First-principles data

| Compound | Case | Functional | Remark | Total energy referenced to the bulk alpha phase (corundum structure, R-3c) and isolated H2O molecules (T = 0 K) [meV per cation] |
|---|---|---|---|---|
| free-standing α-Al2O3(11-20) slab (corundum, R-3c) with 6 cation layers | indexed in a 4.8 × 4.8 × 13.0 Å basis, double-sided H2O adsorption, 2 per side per 36 Å² cell | r2SCAN+rVV10 | not checked against measurements | 104.0 |